DFT results

compound  system  theory  remark  distance from O to its nearest bonded Zr neighbour [Å]  longest O-Zr bond distance [Å]  bond length between surface O and adsorbate Mo [Å]
bare (001) surface of monoclinic ZrO2  surface O atom (bonded to 2 Zr, and to Mo of the adsorbate; 0.4 Å above the adsorbate-free surface's top heavy atom; one of 2 alike) beside reacted MoO2Cl2 (split into ClMoO2 (on O and Zr) and Cl (on Zr)), adsorbate coverage of 0.93 per nm²  r²SCAN+rVV10  the surface is metastable, as it has a lower form; other products may be lower  2.14  2.20  1.94